[DFT-r2SCAN] FeRh3Al2 (P4/mmm): ΔH_f = -0.86 eV atom⁻¹
[DFT-r2SCAN] PdPt2B2 (Cc): ΔH_f = -0.23 eV atom⁻¹
[DFT-r2SCAN] ZrRhPd (#65): ΔH_f = -0.83 eV atom⁻¹
[DFT-r2SCAN] Ba2Pd6SnGe (#12): ΔH_f = -0.64 eV atom⁻¹
[DFT-r2SCAN] Sc4Ta2In3C3 (#15): ΔH_f = -0.69 eV atom⁻¹
[r2SCAN+rVV10] Cs2Zn2S3 (C2/m): ΔH_f = -1.17 eV atom⁻¹
[r2SCAN+rVV10] HfSnS4 (#10): ΔH_f = -1.10 eV atom⁻¹
[DFT-r2SCAN] La4B2N5 (C2/m): ΔH_f = -1.53 eV atom⁻¹